{"formula": "AlAuS2", "sg": "No. 122", "xc": "DFT-HSE06", "mean atomic volume [Å3/atom]": 20.8}
{"formula": "Ga2SSe2", "sg": "No. 8", "xc": "r2SCAN+D3(BJ)-ATM", "formation energy per atom [eV atom⁻¹]": -0.67}
{"formula": "AuSnSb2", "sg": "Cmmm", "case": "at 1 GPa", "xc": "DFT-PBEsol", "calculated band gap [eV]": 0.00}
{"formula": "AgSSe2SrY", "sg": "No. 63", "xc": "DD-RSH-CAM", "calculated minimum direct band gap [eV]": 3.112}
{"formula": "AsBa4Br2Rh", "sg": "No. 10", "xc": "PET-MAD-S 1.6 (machine-learned potential)", "formation energy per atom [eV atom⁻¹]": -1.56}
{"formula": "CuKO", "sg": "No. 139", "case": "+3% biaxial strain parallel to (001), zero out-of-plane strain", "xc": "DFT-HSE06", "calculated band gap [eV]": 2.71}
{"formula": "B3N2As", "sg": "I-4m2", "case": "+1.5% uniaxial strain along [110]", "xc": "GFN1-xTB (tight binding)", "energy relative to the unstrained structure [meV atom⁻¹]": 2.382, "stress along the uniaxial loading direction (positive for tension) [GPa]": 6.199}
{"formula": "CoIrNb", "sg": "No. 194", "xc": "MS-PBEl", "formation energy per atom [eV atom⁻¹]": -0.41}